Simulation summary

When TmMnGe (space group P-62m) is calculated with r²SCAN (remark: 4f moments left out), the magnetization M is 0.00 Bohr magnetons per atom. When Fe2VAl (space group Fm-3m) is calculated with r²SCAN, the magnetization M is 0.00 Bohr magnetons per atom. We ran r²SCAN on cubic lithium zinc antimonide and found that its magnetization M is 0.00 Bohr magnetons per atom. When Sc2GeN (space group P63/mmc) is calculated with r²SCAN+rVV10, the magnetization M is 0.00 Bohr magnetons per atom. We ran r²SCAN on CeMnH4 (space group Cmcm) (remark: the magnetic order is undecided) and found that its magnetization M is 0.00 Bohr magnetons per atom. We ran r²SCAN+U on chromium vanadate (CrVO4) (space group Cmmm) and found that its magnetization M is 0.50 Bohr magnetons per atom. When double perovskite barium indium niobate is calculated with r²SCAN, the magnetization M is 0.00 Bohr magnetons per atom. We ran r²SCAN on Ca5Si2N6 (space group C2/m) and found that its magnetization M is 0.00 Bohr magnetons per atom. When molybdenum(III) oxide (Mo2O3) (space group R-3c) is calculated with r²SCAN+U, the magnetization M is 0.00 Bohr magnetons per atom. We ran r²SCAN on Sc2GeTe4 (space group C2/m) and found that its magnetization M is 0.00 Bohr magnetons per atom. When Ta3W13 (space group Pm-3m) is calculated with r²SCAN, the magnetization M is 0.00 Bohr magnetons per atom. When TiIn (space group P4/mmm) is calculated with r²SCAN, the magnetization M is 0.00 Bohr magnetons per atom. When Li2B2Se5 (space group Cmcm) is calculated with HSE06+D3, the magnetization M is 0.00 Bohr magnetons per atom. When rock salt scandium bismuthide (space group Fm-3m) is calculated with r²SCAN+rVV10, the magnetization M is 0.00 Bohr magnetons per atom. We ran r²SCAN on ZrCrAs2 (space group P-3m1) and found that its magnetization M is 0.00 Bohr magnetons per atom. When Mn3Fe (space group Immm) is calculated with r²SCAN (remark: the magnetic order is undecided), the magnetization M is 0.00 Bohr magnetons per atom. We ran r²SCAN on Pd4Zn3Al (space group I4/mmm) and found that its magnetization M is 0.00 Bohr magnetons per atom. When Ba2SeO5 (space group Fmm2) is calculated with r²SCAN, the magnetization M is 0.00 Bohr magnetons per atom. We ran optB86b-vdW on GeSiSe3 (space group C2/m) and found that its magnetization M is 0.00 Bohr magnetons per atom. We ran r²SCAN+rVV10 on ordered InAs0.25P0.75 (space group Amm2) and found that its magnetization M is 0.00 Bohr magnetons per atom. When CaGa2SnN4 (space group I-42m) is calculated with r²SCAN, the magnetization M is 0.00 Bohr magnetons per atom. We ran r²SCAN on TaRu5Si4 (space group P4/mmm) and found that its magnetization M is 0.00 Bohr magnetons per atom. When CsLiCl2 (space group P4/nmm) is calculated with r²SCAN, the magnetization M is 0.00 Bohr magnetons per atom. When CaZnGe (space group P-6m2) is calculated with r²SCAN, the magnetization M is 0.00 Bohr magnetons per atom. We ran r²SCAN+rVV10 on CdAlSbS (space group Pca21) and found that its magnetization M is 0.00 Bohr magnetons per atom. When MgMn8Si10O30 (space group P1) is calculated with HSE (remark: the magnetic order is undecided), the magnetization M is 0.00 Bohr magnetons per atom. When BaCd2P2 (space group P-3m1) is calculated with r²SCAN+rVV10, the magnetization M is 0.00 Bohr magnetons per atom. We ran r²SCAN on Sr3Sb2O6 (space group P-1) and found that its magnetization M is 0.00 Bohr magnetons per atom. We ran r²SCAN+rVV10 on Ba2SrO3 (space group P-3m1) and found that its magnetization M is 0.00 Bohr magnetons per atom. When CaBeSi2As4 (space group I-4) is calculated with r²SCAN, the magnetization M is 0.00 Bohr magnetons per atom. We ran r²SCAN on Ti4N (space group C2/m) and found that its magnetization M is 0.00 Bohr magnetons per atom. When Cs3AuPb4 (space group Pmmn) is calculated with HSEsol, the magnetization M is 0.00 Bohr magnetons per atom.